DFT results

According to HSE06 hybrid DFT, monoclinic Cu<sub>4</sub>Zn<sub>2</sub>Si<sub>2</sub>SeS<sub>7</sub> (Pm, No. 6) has a volumetric mass density of 4.132 g/cm^3, an average nearest-neighbor distance of 2.216 Å, a lattice parameter a of 6.191 Å, a unit cell dimension b of 7.384 Å, a c-axis lattice parameter of 6.544 Å and a conventional unit-cell parameter β of 90.28 deg.
According to HSE06 hybrid DFT, orthorhombic CaS<sub>3</sub> (Aea2, No. 41) has a volumetric mass density of 2.501 g/cm^3, an average nearest-neighbor distance of 2.261 Å, a lattice parameter a of 6.786 Å, a unit cell dimension b of 7.751 Å, a c-axis lattice parameter of 6.880 Å and a mean bond length between the Ca site and its 9 nearest neighbours of 3.058 Å.